(100) monoclinic bismuth oxyselenide surface in C2/c, monoclinic, 4.1 Å film / HISS+SOC (remark: doubtful: it includes the strain energy of another functional's geometry) / surface energy: 0.11 J/m2
CuInGa3 in P21/m, (010) surface, 5.8 Å film / DFT (LDA) (remark: doubtful: it includes the strain energy of another functional's geometry) / surface energy: 0.81 J/m2
(001) cubic Al<sub>5</sub>S<sub>8</sub> surface in F-43m, cubic, 14.7 Å film / hybrid DFT (HSE06) (remark: doubtful: it includes the strain energy of another functional's geometry) / surface energy: 0.07 J/m2
(100) tetragonal Ti<sub>4</sub>TaN<sub>4</sub> surface in I4/m, tetragonal, 6.6 Å film / hybrid DFT (HSE06) (remark: doubtful: it includes the strain energy of another functional's geometry) / surface energy: 2.43 J/m2